Calculated properties

clean NiAl(110) slab, surface Al atom (bonded to 6 Ni and 4 Al, and to O of the adsorbate; 0.1 Å above the adsorbate-free surface's top heavy atom) beside intact adsorbed H2O, areal coverage of 1.08 per square nanometer / r²SCAN+rVV10 / Al-Ni bond length (min) 2.50 Å / maximum bond distance r$_{max}$(Al–Ni) 2.65 Å / shortest Al–Al bond length 2.86 Å / largest bond length d(Al–Al) 3.02 Å / Al–O(ads) bond length 2.04 Å